Formula; Space group; Method; Enthalpy of formation [eV per atom]
CaTi4S8; R-3m; MACE-MPA-0 (machine-learned potential); -1.49
Zn2SiGeP4; Pc; DFT (r2SCAN); -0.33